Within r²SCAN+rVV10, substitutional manganese on the copper site (site 1 of 3) in AuCu6Sn5 (space group P-6m2, no. 187) (site fraction 1/18) is found to have an energy of substitution of 0.13 eV. Substitutional selenium on the oxygen site in ilmenite-type lithium metaniobate (site fraction 1/24) was studied in LDA (remark: doubtful: it includes the strain energy of another functional's geometry), where its energy of substitution equals 4.86 eV. Within GGA-PBEsol, substitutional antimony on the silver site in Ba2AgO3 (space group Immm, no. 71) (site fraction 1/5) is found to have an energy of substitution of -1.72 eV. Within LDA, substitutional sodium on the platinum site (site 1 of 3) in platinous sulfide (space group P4_2/m, no. 84) (site fraction 1/16) (remark: doubtful: it includes the strain energy of another functional's geometry) is found to have an energy of substitution of 0.38 eV.